Simulation summary

Calculations on phosphorus-substituted Al0.75Sc0.25N in the wurtzite structure at an anion-site concentration of 4.17% (zero pressure, one Al36Sc12P2N46 SQS) with r²SCAN+rVV10 yield an effective coordination number of Al of 3.9, a mean bond length of Al of 1.905 Å, an effective coordination number of Sc of 3.9, a mean bond length of Sc of 2.092 Å, an effective coordination number of N of 3.8 and a mean bond length of N of 1.933 Å.
With HSE06 on r²SCAN geometries, we obtain for an O atom (bonded to 3 In and 1 Ga; 2.82 Å from the defect) at an O vacancy holding one H (charge +1; as H on metal; the missing O was bonded to 2 In and 1 Ga; nearest metals Ga at 1.6 Å, In at 2.2 Å, In at 2.6 Å, In at 3.2 Å and In at 3.6 Å) in a-InGaZnO (In:Ga:Zn = 3:1:1) (remark: such values missed their lab check; a learned potential made the glass) a quadrupole coupling C_Q of ¹⁷O of 3.97 MHz.